* free-standing (011) slab of monoclinic (P21/c) Hf0.5Zr0.5O2 with 8 cation layers, Hf and Zr in alternate planes, with 5 H2O taken up on each face per 38 Å² cell: LDA on r²SCAN+rVV10 geometries (remark: not checked against measurements) excess energy over the bulk monoclinic (P21/c) polymorph and free H2O molecules at 0 K -429.2 meV per cation